With MACE-MPA-0 (machine-learned potential), we obtain for a neutral Te vacancy (site 4 of 4) in ZrPtSe2Te2 (P3m1) (36-atom cell, from the pure elements) (remark: doubtful: it includes the strain energy of another functional's geometry) an E_form of 1.46 eV.
Calculations on Va_Te⁰ in Ti2Te (I4/mmm) (27-atom cell, Ti-rich) with DFT-r2SCAN yield an E_form of 2.34 eV.
With rev-vdW-DF2, we obtain for a neutral Se-on-Sn antisite (site 3 of 3) in ZrSn3S5Se3 (P3m1) (36-atom cell, from the pure elements) (remark: doubtful: it includes the strain energy of another functional's geometry) an E_form of 1.73 eV.
With vdW-DF2, we obtain for Va_S⁰ in KAlS2 (C2/c) (32-atom cell, from the pure elements) (remark: doubtful: it includes the strain energy of another functional's geometry) an E_form of 3.43 eV.